Calculated properties

rock-salt TaC, (001)-oriented surface, d_slab = 11.1 Å | DFT (LDA) | theoretical band gap 0.00 eV
W3TaN4 (P-6m2), (11-20)-oriented surface, d_slab = 4.3 Å | DFT-PBEsol | theoretical band gap 0.00 eV